Calculated properties

PBEsol ΔSCF on r2SCAN geometries run on amorphous HfO2 sandwiched between TiN(001) electrodes with 5.2 additional O atoms/nm², Hf atom (bonded to 6 O at 1.98 to 2.21 Å; 2.1 Å from the defect's centre; 5.4 Å into the amorphous HfO2 from the electrode's outer plane) at an O vacancy (4.2 Å into the amorphous HfO2 from the electrode's outer plane) in a stack (remark: atoms' shifts narrowly missed their lab check; one small model of the interface; the stack has a lower, rebuilt form; includes a wider rearrangement of the stack; the oxide's binding energies are probably too high) finished: Hf 4f chemical shift with respect to HfF4 vapour (solid's binding energy from the Fermi level, vapour's from the vacuum level) = -8.91 eV